DFT results

tantalum nitride in P-6m2, hexagonal, WC-type, (11-22)[11-2-3] shear, other stress components relaxed by r²SCAN → length of the most stretched Ta–N bond at 0% shear strain 2.226 Å, length of the most stretched Ta–N bond at 1.4% shear strain 2.228 Å, length of the most stretched Ta–N bond at 3.5% shear strain 2.232 Å, length of the most stretched Ta–N bond at 7% shear strain 2.243 Å, length of the most stretched Ta–N bond at 10.5% shear strain 2.259 Å, length of the most stretched Ta–N bond at 14% shear strain 2.280 Å